DFT results

[HSE06 on r2SCAN geometries] a-InGaZnO (In:Ga:Zn = 3:1:1), O atom (bonded to 2 Ga and 1 Zn; 2.88 Å from the defect) at an O vacancy with one H 2.2 Å away (charge -1; as H on metal; the missing O was bonded to 4 In; the metals nearest to the vacant site are In at 1.8 Å, In at 2.0 Å, In at 2.4 Å, In at 2.6 Å and In at 3.7 Å) (remark: such values missed their lab check; a learned potential made the glass; it may ionize in a larger cell; metals trap two of the electrons, and in HSE06 such forms are almost never as stable as charge +1): electric quadrupole coupling constant C_Q of the O-17 nucleus = 4.35 MHz
[HSE06 on r2SCAN geometries] amorphous In-Ga-Zn oxide (In:Ga:Zn = 3:2:1), O atom (bonded to 2 In and 2 Ga; 2.40 Å from the defect) at an O vacancy (charge 0; the missing O was bonded to 1 In, 2 Ga and 1 Zn; nearest metals Ga at 1.8 Å, In at 1.8 Å, Zn at 2.5 Å, Ga at 2.5 Å and Ga at 3.5 Å) (remark: such values missed their lab check; a learned potential made the glass): electric quadrupole coupling constant C_Q of the O-17 nucleus = -3.53 MHz
[HSE06 on r2SCAN geometries] amorphous oxide of In and Ga in the atomic ratio 1:1, O atom (bonded to 2 In and 1 Ga at 1.81 to 2.23 Å), defect-free, quenched sample 8 (remark: such values missed their lab check; a learned potential made the glass): electric quadrupole coupling constant C_Q of the O-17 nucleus = 4.27 MHz
[HSE06 on r2SCAN geometries] amorphous oxide of In and Ga in the atomic ratio 2:1, O atom (bonded to 4 In at 2.10 to 2.33 Å), defect-free, quenched sample 3 (remark: such values missed their lab check; a learned potential made the glass): electric quadrupole coupling constant C_Q of the O-17 nucleus = 2.85 MHz
[HSE06 on r2SCAN geometries] amorphous oxide of Ga and Zn in the atomic ratio 2:1, O atom (bonded to 1 Ga and 3 Zn; 3.86 Å from the defect) at an O vacancy (charge +2; the missing O was bonded to 3 Ga; nearest metals Ga at 2.5 Å, Ga at 3.3 Å, Zn at 3.3 Å, Zn at 3.4 Å and Ga at 3.5 Å) (remark: such values missed their lab check; a learned potential made the glass; includes a lasting rearrangement of the glass; the sign means little, as η is near 1): electric quadrupole coupling constant C_Q of the O-17 nucleus = -0.74 MHz
[LAK on r2SCAN geometries] amorphous Ga-Zn oxide (Ga:Zn = 5:1), O atom (bonded to 3 Ga; 1.92 Å from the defect) at interstitial H (charge -1; as a hydroxyl; nearest metals Ga at 2.5 Å, Ga at 2.5 Å, Ga at 2.5 Å, Zn at 2.6 Å and Ga at 3.2 Å) (remark: such values missed their lab check; a learned potential made the glass; metals trap two of the electrons): electric quadrupole coupling constant C_Q of the O-17 nucleus = 3.47 MHz
[HSE06 on r2SCAN geometries] amorphous oxide of In and Ga in the atomic ratio 1:2, O atom (bonded to 3 In and 1 Ga; 2.67 Å from the defect) at an O vacancy (charge 0; the missing O was bonded to 1 In and 2 Ga; nearest metals Ga at 1.5 Å, In at 1.5 Å, Ga at 2.5 Å, Ga at 3.3 Å and In at 3.4 Å) (remark: such values missed their lab check; a learned potential made the glass): electric quadrupole coupling constant C_Q of the O-17 nucleus = -3.21 MHz
[HSE06 on r2SCAN geometries] InGaZnO4 (amorphous, low density, 4.75 g/cm³), O atom (neighbours In at 2.08 Å (which has 4 O), In at 2.09 Å (5 O), In at 2.13 Å (3 O); 2.43 Å from the defect) at an O vacancy (charge 0; the missing O was bonded to 2 In and 1 Ga; nearest metals In at 1.5 Å, Ga at 1.7 Å, Zn at 2.5 Å, In at 2.7 Å and Ga at 3.0 Å) (remark: such values missed their lab check; a learned potential made the glass; includes a lasting rearrangement of the glass): electric quadrupole coupling constant C_Q of the O-17 nucleus = 5.91 MHz, electric field gradient asymmetry parameter = 0.36
[r²SCAN] amorphous oxide of Ga and Zn in the atomic ratio 1:1, O atom (bonded to 2 Ga and 1 Zn; 2.58 Å from the defect) at an O vacancy holding two H (charge 0; as two H on metals; the missing O was bonded to 2 Ga and 1 Zn; nearest metals Ga at 1.7 Å, Ga at 2.0 Å, Zn at 2.4 Å, Zn at 3.0 Å and Zn at 3.3 Å) (remark: such values missed their lab check; a learned potential made the glass): electric quadrupole coupling constant C_Q of the O-17 nucleus = 4.41 MHz, electric field gradient asymmetry parameter = 0.55
[HSE06 on r2SCAN geometries] amorphous In-Ga-Zn oxide (In:Ga:Zn = 2:3:1), O atom (bonded to 1 In and 2 Ga; 3.14 Å from the defect) at interstitial H (charge -1; as H on metal; nearest metals In at 1.9 Å, In at 2.0 Å, Ga at 3.0 Å, Ga at 3.2 Å and In at 3.4 Å) (remark: such values missed their lab check; a learned potential made the glass; the structure isn't a minimum in HSE06; usually not the lowest form at this charge): electric quadrupole coupling constant C_Q of the O-17 nucleus = 5.70 MHz
[r²SCAN] amorphous oxide of In and Ga in the atomic ratio 1:5, O atom (neighbours Ga at 1.88 Å (which has 4 O), Ga at 1.92 Å (4 O), In at 2.25 Å (5 O); H at 2.25 Å; 2.25 Å from the defect) at interstitial H (charge -1; as H on metal; nearest metals Ga at 1.7 Å, In at 1.8 Å, Ga at 2.3 Å, In at 2.8 Å and Ga at 3.6 Å) (remark: such values missed their lab check; a learned potential made the glass; usually not the lowest form at this charge): electric quadrupole coupling constant C_Q of the O-17 nucleus = 6.50 MHz, electric field gradient asymmetry parameter = 0.13
[HSE06 on r2SCAN geometries] a-InGaZnO (In:Ga:Zn = 1:4:1), O atom (bonded to 1 In, 2 Ga and 1 Zn at 1.88 to 2.35 Å), defect-free, quenched sample 6 (remark: such values missed their lab check; a learned potential made the glass): electric quadrupole coupling constant C_Q of the O-17 nucleus = 2.20 MHz